DFT results

Crystal  Space group  System  Functional  Remark  Result  observed
Rh7Au  Fm-3m  -  BLYP  -  mean atomic volume 15.4 A^3/atom  -
cubic perovskite TlNiF3  Pm-3m  -  Hartree-Fock  -  magnetization M 0.00 μB per atom  TlNiF3 (6H, P63/mmc): saturation moment per atom 0.084 μB (77 K)
ordered VS0.5Se1.5  Pmn2_1  -  r²SCAN+rVV10  -  mean atomic volume 20.1 A^3/atom  -
LiAgAl2Sn2Se8  Imm2  uniaxial strain ∥ [001]: +1.5%  r²SCAN+rVV10  -  mean atomic volume 23.4 A^3/atom  -
FeRhPt  I4mm  +3.6% shear, axes [001] and [100]  LDA (VWN)  not the ground state  magnetization M 0.92 μB per atom  -
Fe5Al6  Immm  -  PET-OMat-S (machine-learned potential)  -  lowest q = 0 optical phonon frequency ν_opt (minus sign if imaginary) 123.8 cm^-1  -
C2H6Br5SeTa  Cmc2_1  (100) biaxial strain, ε = +1.6%  mBEEF  doubtful  conduction-band effective mass 4.47 m_0  -
Zr2FeNi9  P4/mmm  -  HSE06  -  density of states within about 0.4 eV of the Fermi energy 0.207 states/eV per atom; DOS spin polarization near E_F -11.27 %; largest on-site spin moment 3.610 μB  -
Ti3CoS6  R3  R3 order with 55% unlike pairs  PBEsol  -  magnetization M 0.20 μB per atom  Ti3CoS6 (phase not stated): saturation moment per atom 0.05 μB (saturation moment, per intercalated metal atom)
Fe5Co2Ni  R3m  (0001) biaxial strain, ε = +3.6%  HSEsol  -  density of states within about 0.2 eV of the Fermi energy 0.213 states/eV per atom; DOS spin polarization near E_F 8.86 %; largest on-site spin moment 3.296 μB  -
VCuGa2  P4/mmm  -  PBEsol  -  ΔE_f -0.22 eV/atom  -
HfPdPb  F-43m  -  MACE-MPA-0 (machine-learned potential)  without LO-TO splitting  highest Γ-point phonon frequency 149 cm^-1  -
CuGaSi2O6  R3  -1% biaxial strain in the (0001) plane  LDA  -  conduction-band effective mass 0.39 m_0  -
Cd2Al2Se3Te2  P-3m1  -  rev-vdW-DF2  doubtful  orientationally averaged effective hole mass (harmonic average) 0.656 m_0  -
SnZnSe2  P3m1  -  r²SCAN+rVV10  -  ΔE_f -0.48 eV/atom  -
ordered PtS1.6Se0.4  P-3m1  -  HSE06+D3  -  computed minimum direct energy gap 1.567 eV  -
Mo3VSe3Te5  P3m1  external pressure of 6 GPa  r²SCAN+rVV10  -  magnetization M 0.07 μB per atom  -
ZnV2O6 (zinc metavanadate)  C2  -  PBEsol  -  energy at which optical absorption first reaches 10 per micrometre 2.961 eV; R at 589 nm 19.95 %; index of refraction n for 589 nm light 2.614; optical constant k at λ = 589 nm 0.000; index of refraction n for 193 nm light 1.565; optical constant k at λ = 193 nm 1.628  -
Sc6AlN7  I4/mmm  -  N12  -  computed energy band gap 0.00 eV  -
ReSTe  F-43m  -  r2SCAN  -  computed minimum direct energy gap 0.779 eV  -
Pb4N2Se  Cmcm  -  PET-OMat-S (machine-learned potential)  -  compression modulus 48 GPa  -
NaLi2LuP2  P-3m1  -  HSE06  -  computed minimum direct energy gap 2.249 eV; orientationally averaged effective hole mass (harmonic average) 0.309 m_0  -
Ca2NiO3F  P4/nmm  on the lattice of Sr2NiO3F  r²SCAN+rVV10  -  density of states within about 0.4 eV of the Fermi energy 0.236 states/eV per atom; DOS spin polarization near E_F 35.90 %; largest on-site spin moment 0.877 μB  -
HfPd6Sn  P4/mmm  using the HfRh6Sn cell parameters  HSE06  -  computed energy band gap 0.00 eV  -